| compound | space group | system | functional | remark | result | measured |
|---|---|---|---|---|---|---|
| Ga4HgP4Te | R3m, rhombohedral | -2.4% biaxial strain parallel to (0001) | DFT-HSE06 | - | energy relative to the unstrained cell 13.80 meV/atom; mean in-plane stress, positive in tension -4.220 GPa | - |
| CsCl2 | I4/mmm, tetragonal | uniaxial strain ∥ [100]: -1.5%, transverse dimensions constant | DFT-PBEsol | - | computed band gap 2.49 eV | - |
| PtAu | P-6m2, hexagonal | - | mBEEF | - | computed band gap 0.00 eV | Au0.5Pt0.5 (alloy): band gap = 0 eV (metallic, no gap) |
| In2Ga2AlP5 | Imm2 | - | DFT-r2SCAN | - | static dielectric constant 11.6 | - |
| Ge4SSeTe2 | R3m, rhombohedral | under an applied pressure of 6 GPa | DFT-PBEsol | without LO-TO splitting | highest zone-center phonon frequency 236 cm⁻¹ | - |
| MnPdO2 | R-3m, rhombohedral | - | DFT-r2SCAN | - | lowest optical phonon at the zone centre (negative if imaginary) 134.7 cm⁻¹ | - |
| Zn3Cd2MgO6 | P3m1, trigonal | - | DFT-r2SCAN | - | volume 13.2 Å³ per atom | - |
| CsRbTlInO4 | P2/m | - | r2SCAN+D3(BJ) | - | lowest optical phonon at the zone centre (negative if imaginary) 62.47 cm⁻¹; mean electronic relative permittivity 4.411; long-wavelength refractive index (mean over directions) 2.100 | - |
| CuAg | P4/mmm, tetragonal | - | DFT-HSE06 | - | elastic constant C13 86.47 GPa; elastic constant C33 120.8 GPa; elastic constant C44 50.90 GPa; Poisson's ratio (Hill average) 0.343; longitudinal speed of sound in a polycrystal 3.986 km/s; transverse speed of sound in a polycrystal 1.948 km/s | - |
| PtNiSi4 | R-3m | - | WC | - | density of states within about 0.2 eV of the Fermi level 0.316 states/eV per atom | - |
| AlScCu2S3Se | P1, triclinic | - | PET-MAD-S 1.6 (machine-learned potential) | without LO-TO splitting | highest zone-center phonon frequency 427 cm⁻¹ | - |
| Co2BaSb2 | I4/mmm, tetragonal | - | DFT-HSE06 | doubtful: it relaxed to a cell whose proportions differ from the given one's by over 8% | elastic constant C44 -8.55 GPa; largest spin moment on one atom 2.008 μB | - |